Formula	Symmetry	Theory	Remark	Result
CeIrAs	#194	PET-OMat-S (machine-learned potential)	-	stiffness matrix element C44 29.60 GPa; Poisson's ratio ν_H in the Hill approximation 0.427
ordered Sn₁.₅Ge₁.₅N₄	#146	PET-OMat-S (machine-learned potential)	-	stiffness matrix element C44 51.66 GPa
CaSnO₂	#99	r2SCAN+rVV10	doubtful: the cell is unstable against strain in DFT	stiffness matrix element C44 7.36 GPa; Poisson's ratio ν_H in the Hill approximation 0.332
ordered CdS₀.₅Te₀.₅	#156	PET-OMAD-S (machine-learned potential)	-	stiffness matrix element C44 8.66 GPa; Poisson's ratio ν_H in the Hill approximation 0.384; isotropic aggregate V_P 3.407 km s⁻¹; polycrystalline shear wave velocity 1.481 km s⁻¹; Debye temperature from elastic wave velocities 161.6 K